Crystal; Symmetry; Case; Theory; Magnetic moment per atom [μ_B/atom]
WCo3; P63/mmc, hexagonal; with the lattice vectors of WRu3; DFT-PBE; 0.4
HfCu3O4; P2/m, monoclinic; at 1.5 GPa; WC; 0.1